{"formula": "tetragonal PdPb2 intermetallic", "sg": "I4/mcm", "case": "(101) facet, 11.1-Å-thick slab", "xc": "DFT (PBEsol)", "average nearest-neighbor distance [Å]": 2.838, "z_max − z_min of the slab's atomic positions [Å]": 9.481, "separation of the closest pair of atoms [Å]": 2.737}
{"formula": "monoclinic ZrSn2S6 (zirconium tin sulfide)", "sg": "C2/m", "case": "free-standing 2D crystal, 2-layer-thick film", "xc": "r²SCAN+D3(BJ)", "average nearest-neighbor distance [Å]": 2.560, "thickness between the outermost atoms [Å]": 8.917, "average interlayer distance d [Å]": 5.968}
{"formula": "Hf3ZrN4Cl4", "sg": "Cm", "case": "sheet, 1 layer", "xc": "PBE+D3(BJ)", "average nearest-neighbor distance [Å]": 2.319, "thickness between the outermost atoms [Å]": 6.233, "unit cell dimension a [Å]": 3.572, "cell length b [Å]": 6.188}
{"formula": "wurtzite beryllium selenide", "case": "(11-20) facet, 7.3-Å-thick slab", "xc": "DFT (PBE)", "average nearest-neighbor distance [Å]": 2.178, "z_max − z_min of the slab's atomic positions [Å]": 5.716, "separation of the closest pair of atoms [Å]": 2.149}
{"formula": "tetragonal InAlN2 (indium aluminum nitride)", "sg": "I-42d", "case": "(110) facet, 6.6-Å-thick slab", "xc": "DFT (PBEsol)", "average nearest-neighbor distance [Å]": 1.901, "z_max − z_min of the slab's atomic positions [Å]": 5.313, "separation of the closest pair of atoms [Å]": 1.800}
{"formula": "trigonal FeLiSSe", "sg": "P3m1", "case": "(11-20) facet, 8.8-Å-thick slab", "xc": "DFT-LDA", "remark": "doubtful", "average nearest-neighbor distance [Å]": 2.221, "z_max − z_min of the slab's atomic positions [Å]": 8.349, "separation of the closest pair of atoms [Å]": 2.042}
{"formula": "cubic BaF2", "sg": "Fm-3m", "case": "(111) surface, 3.6 Å film", "xc": "DFT (PBE)", "average nearest-neighbor distance [Å]": 2.701, "z_max − z_min of the slab's atomic positions [Å]": 1.727, "separation of the closest pair of atoms [Å]": 2.701}
{"formula": "hexagonal NiFe intermetallic", "sg": "P-6m2", "case": "(11-20) facet, 8.6-Å-thick slab", "xc": "DFT (PBEsol)", "average nearest-neighbor distance [Å]": 2.419, "z_max − z_min of the slab's atomic positions [Å]": 7.361, "separation of the closest pair of atoms [Å]": 2.404}
{"formula": "C49-titanium disilicide", "case": "(001) facet, 3.6-Å-thick slab", "xc": "DFT (PBE)", "average nearest-neighbor distance [Å]": 2.457, "z_max − z_min of the slab's atomic positions [Å]": 2.027, "separation of the closest pair of atoms [Å]": 2.371}
{"formula": "B1 scandium(III) nitride", "case": "(110) facet, 9.6-Å-thick slab", "xc": "DFT (PBE)", "average nearest-neighbor distance [Å]": 2.124, "z_max − z_min of the slab's atomic positions [Å]": 7.761, "separation of the closest pair of atoms [Å]": 2.099}
{"formula": "rhombohedral Hg4ZnSe5 (mercury zinc selenide)", "sg": "R3m", "case": "(11-20) facet, 8.7-Å-thick slab", "xc": "DFT (PBE)", "average nearest-neighbor distance [Å]": 2.575, "z_max − z_min of the slab's atomic positions [Å]": 7.204, "separation of the closest pair of atoms [Å]": 2.430}
{"formula": "tetragonal Rh2LaB2C", "sg": "I4/mmm", "case": "(100) facet, 7.7-Å-thick slab", "xc": "DFT (PBEsol)", "average nearest-neighbor distance [Å]": 1.899, "z_max − z_min of the slab's atomic positions [Å]": 5.864, "separation of the closest pair of atoms [Å]": 1.463}
{"formula": "MnP", "case": "(100) film, about 8 Å thick, with B for the outermost P", "xc": "DFT (PBEsol)", "average nearest-neighbor distance [Å]": 2.150, "thickness between the outermost atoms [Å]": 5.787, "first-neighbor distance from a substitutional site to the film's host atoms [Å]": 2.062}
{"formula": "monoclinic YScAlN3 (yttrium scandium aluminum nitride)", "sg": "C2/m", "case": "(100) facet, 14.4-Å-thick slab", "xc": "DFT (PBE)", "average nearest-neighbor distance [Å]": 2.069, "z_max − z_min of the slab's atomic positions [Å]": 13.91, "separation of the closest pair of atoms [Å]": 1.895}
{"formula": "rhombohedral SrAgCuSi (strontium silver copper silicide)", "sg": "R3m", "case": "(11-20) facet, 8.4-Å-thick slab", "xc": "DFT-LDA", "average nearest-neighbor distance [Å]": 2.565, "z_max − z_min of the slab's atomic positions [Å]": 6.609, "separation of the closest pair of atoms [Å]": 2.324}
{"formula": "monoclinic Co2GeSi", "sg": "P2_1", "case": "(100) facet, 4.5-Å-thick slab", "xc": "DFT (PBE)", "average nearest-neighbor distance [Å]": 2.350, "z_max − z_min of the slab's atomic positions [Å]": 3.141, "separation of the closest pair of atoms [Å]": 2.301}